[PBE+U] monoclinic Mn2GeMoO7 (Cm): magnetic moment = 0.91 μB/atom
[r2SCAN] antifluorite K2O (remark: doubtful): orientationally averaged effective hole mass (harmonic average) = 4.216 mₑ